We ran r2SCAN with spin–orbit coupling on p-type carriers in SrBi2Nb2O9 (space group Cmc2_1, No. 36) and found that its maximum PF/τ at 300 K is 15 ×10¹⁰ W/(m K² s), its maximum PF/τ at 600 K is 22 ×10¹⁰ W/(m K² s) and its maximum PF/τ at 900 K is 24 ×10¹⁰ W/(m K² s).
When MnGeF4 (space group Pmn2_1, No. 31) is calculated with r2SCAN+U, the total magnetic moment per atom is 0.0 Bohr magnetons per atom.
We ran DFT (r2SCAN) on scheelite-type LuVO4 and found that its specific heat capacity at 300 K is 0.385 kJ/(kg K).
We ran DFT (r2SCAN) on BaPdGe3 (space group I4mm, No. 107) and found that its rms atomic displacement of barium per Cartesian direction at 298 K is 0.089 angstrom, its rms atomic displacement of palladium per Cartesian direction at 298 K is 0.085 angstrom and its rms atomic displacement of germanium per Cartesian direction at 298 K is 0.095 angstrom.